Computed values

formula  system  theory  work function φ [eV]
TiRu2Ge  (110)-oriented slab, about 8 Å thick, with Si for the outermost Ge  HSE06  4.28